First-principles data

## aminated monoclinic HfO2(001), with 3.8 bridging NH2 and 3.8 bridging OH per nm², surface Hf atom (bonded to 5 O and N, and to P of the adsorbate; 1.3 Å below the adsorbate-free surface's top heavy atom) beside intact adsorbed PH3, coverage 0.95 per nm²
HSE06 ΔSCF on r2SCAN+rVV10 geometries results
remark: its lab check passed, but had no case like this; the surface is metastable, as it has a lower form; its calibration, in a metal, may not carry over; less sure for a transition metal in a compound
Hf 4f7/2 BE (vs. E_vac of the adsorbate-free surface, one-point calibration to experiment): 20.54 eV